Within r2SCAN+U, rhombohedral gadolinium chromium borate is found to have a theoretical smallest direct gap of 3.24 eV.
AuBrF (C2/m) was studied in r2SCAN, where its calculated density equals 7.28 g cm⁻³, its energy relative to competing phases equals 18 meV per atom and its atomisation energy per atom equals 2.47 eV/atom.
Li₃MnNi₄O₈ (P1̄) (double counting: following, kelvin: 600) was studied in PBEsol+DMFT at 600 K, where its minimum of the magnetic-ion character at the VBM and at the CBM (DMFT, 0 if gapless or if the gap is set by a wide band) equals 19 %.
AgHgSbTe₃ (Cc) was studied in PBE, where its formation energy equals -0.07 eV/atom.
Within HSEsol, cesium hexafluorostannate (Cs₂SnF₆) (P3̄m1) is found to have a formation energy of -2.89 eV/atom.
Within r2SCAN+rVV10, INiSe (P3m1) is found to have a maximum local magnetic moment of 0.94 μ_B, a net magnetization of 0.18 T, a magnitude of the spin polarization at the Fermi level of 86 % and an energy of the lowest non-ferromagnetic order relative to the ferromagnetic state of 11 meV per magnetic atom.
Within r2SCAN+rVV10, As₂Cd₂Ra (I4/mmm) is found to have a net magnetic moment μ of 0.00 μ_B/atom.
Within r2SCAN, zinc hexafluorostannate (ZnSnF₆) (R3̄) (gap: HSE06, wavelength: 589, thickness: 500) is found to have a theoretical Kane parameter E_p for the transition across the lowest direct bandgap of 0.00 eV.